First-principles data

RPBE gives diffusion of the Si self-interstitial along the coincidence interface of B20 CoSi(001) with TiN(001) (surface cell ratio 4:9, misorientation 0°, ε1 = -2.4% and ε2 = -2.4% in TiN) (remark: the same calculation in r2SCAN missed its lab check; an idealized interface; not relaxed in its magnetic state; the defect's lowest form includes an antisite, and might come apart; the interface was relaxed in a higher electronic state) a segregation energy relative to the same defect in bulk CoSi (negative = favourable) of -4.23 eV.

r2SCAN meta-GGA gives a near-interface Si dangling bond with three O back-bonds at SiO2/Si-strained Si0.75Ge0.25(001) (3.6 Å into the amorphous SiO2 from interface 2, total charge +1, reaction: Si-H → bare Si + H on a nearby anion) (remark: one path at one site in one model; a carrier stays in the bands, so the reacting atoms have another charge; the same calculation in HSE06 missed its lab check) an activation barrier in the forward direction of 3.72 eV, a reverse reaction barrier of 1.09 eV and an energy of reaction (final minus initial state) of 2.62 eV.

RPBE on rescaled r2SCAN geometries predicts that a freestanding 0.65-nm-thick (11-20)-oriented thin film of molybdenum monophosphide [#187] (4-atomic-layer slab, ordered H adsorption on the top side at a coverage of 5.6 × 10¹⁴ atoms/cm², conduction along [0001] at 300 K) (remark: not checked against measurements; functionals differ widely on its moments) has a ballistic conductance per width G/W at -0.2 eV relative to the Fermi level of 5.37 G₀/nm, a ballistic conductance per width G/W at -0.1 eV relative to the Fermi level of 5.34 G₀/nm, a ballistic conductance per width G/W at +0.1 eV relative to the Fermi level of 4.87 G₀/nm and a ballistic conductance per width G/W at +0.2 eV relative to the Fermi level of 5.56 G₀/nm.

HISS gives oxygen vacancy (V_O) in amorphous indium zinc oxide with In:Zn = 5:1 (model 5 (174 atoms/cell), Fermi level at EC, reservoir ½O2) (remark: a learned potential made the glass; not checked against measurements; corrected for the glass's own relaxation) a defect formation energy at the lowest-energy site, q = +2 of 1.81 eV.